Formula	Case	Functional	Remark	log10(k/s⁻¹) from the adsorbed state at 400 °C
α-cristobalite SiO2(101) with 4.9 single silanols per nm²	reaction O-AlCl(OH)* + H2O → O-Al(OH)2* + HCl (co-reactant's ligand exchange; following O-H* + AlCl3 → O-AlCl2* + HCl and then O-AlCl2* + H2O → O-AlCl(OH)* + HCl; the grafted Al is bonded to one O and one OH of the surface), 1.63 nm² cell	transition-state theory on RPBE//r²SCAN+rVV10	r2SCAN+rVV10 missed its lab check on barriers; a higher saddle may lie on the way	5.8